{"compound": "rhombohedral ordered Mg0.2Hg0.8Te", "space_group": "R3m", "method": "HISS", "calculated E_gap [eV]": 0.55}
{"compound": "tetragonal TiSiO4", "space_group": "P-421m", "method": "r2SCAN", "mean atomic volume [Å³/atom]": 9.1}
{"compound": "monoclinic LiSO3F", "space_group": "C2/m", "system": "two-dimensional structure, 2 layers", "method": "r2SCAN+rVV10", "mean nearest-neighbour distance [Å]": 1.537, "vertical distance between the top and bottom atoms [Å]": 10.55, "mean spacing of neighbouring layers [Å]": 4.697}
{"compound": "orthorhombic PdNaKS2", "space_group": "Cmc21", "method": "HSE06", "remark": "doubtful: it includes the strain energy of another functional's geometry", "E_f [eV atom⁻¹]": -1.01}
{"compound": "MgHgS2", "space_group": "Pna21", "method": "PBEsol", "average electron effective mass [m_0]": 0.17}
{"compound": "Ca2Pt3Zn", "space_group": "R-3m", "system": "neutral Zn vacancy, 24-atom cell", "method": "PBEsol", "density of states within about 0.4 eV of the Fermi energy [states/eV per atom]": 0.436}
{"compound": "Bi2AsS", "space_group": "R-3m", "system": "(11-20) surface, 8.0 Å film", "method": "TM", "workfunction [eV]": 3.98}
{"compound": "tetragonal SnAlS2", "space_group": "I4/mcm", "system": "(100) surface plane, 11.7 Å film", "method": "LDA", "remark": "doubtful", "density of states within about 0.2 eV of the Fermi energy [states/eV per atom]": 0.262}
{"compound": "tetragonal ordered MgGa4.5Al0.5", "space_group": "P4/mmm", "system": "Si at the Ga position (site 1 of 4), 1 in 18", "method": "PBEsol", "substitutional energy [eV]": 0.59}
{"compound": "orthorhombic Sn2GaAu2", "space_group": "Cmc21", "system": "(010) surface plane, 13.0 Å film", "method": "LDA", "workfunction [eV]": 4.28}
{"compound": "orthorhombic Y2SSe2", "space_group": "Cmcm", "system": "neutral missing Y atom (6-fold site), 30-atom cell", "method": "r2SCAN", "remark": "doubtful", "total spin magnetic moment of the cell [μ_B]": 0.111, "largest single-site spin moment (m_max) [μ_B]": 0.018}
{"compound": "tetragonal Ti2Cd2TlCs3O8", "space_group": "P-4", "method": "MACE-MPA-0 (machine-learned potential)", "ω_max(Γ) of the simulation cell [cm^-1]": 731.8}
{"compound": "orthorhombic ReMo3S4Se4", "space_group": "Imm2", "method": "rVV10", "remark": "doubtful: the average over energy may be far from the value at the Fermi level itself, and can even change the other way", "density of states within about 0.4 eV of the Fermi energy [states/eV per atom]": 0.260}
{"compound": "orthorhombic AlB4N5", "space_group": "Imm2", "system": "As at the N position (next to 3 B), 1 in 25", "method": "HSE06", "lattice parameter along the a axis [Å]": 2.679, "lattice parameter b [Å]": 13.50, "c [Å]": 3.813, "mean distance between the dopant and its 3 nearest neighbours [Å]": 1.885, "volumetric strain based on volume per atom [%]": 4.049}
{"compound": "HfTiS4", "system": "Ta substituting for Hf in a sheet, 1 in 6", "method": "HSE06", "workfunction [eV]": 5.59}
{"compound": "cubic AuNi4Hf", "space_group": "F-43m", "system": "Li at the Ni position, 1 in 16", "method": "HSE03", "density of states within about 0.4 eV of the Fermi energy [states/eV per atom]": 0.450}